DFT results

We ran B3LYP-D4/C-PCM with no outer waters on aqueous [Fe(CN)2(H2O)4]⁺ (octahedral, sextet, ligand bound by 2 C; ligand, in any protonation state: cyanide) and found that its Fe–C(ligand) bond length is 2.099 angstrom, its shortest Fe–O(aqua) bond length is 2.075 angstrom and its longest Fe–water bond distance is 2.125 angstrom.